First-principles data

Task: estimate the DFT-r2SCAN result for CsNa₂Li₂Cl₅ (space group Amm2, #38).
Answer: mean atomic volume 25.9 Å³/atom

Q: What does r²SCAN+rVV10 give for CsHg₂I₅ (space group I4/mcm, #140)?
A: The total magnetic moment per atom is 0.00 Bohr magnetons per atom.

Task: estimate the DFT-r2SCAN result for Ba₃Cd (space group Cmcm, #63).
Answer: total magnetic moment per atom 0.20 Bohr magnetons per atom

Task: estimate the DFT-r2SCAN result for LiIrSb (space group P4/nmm, #129).
Answer: mean atomic volume 18.4 Å³/atom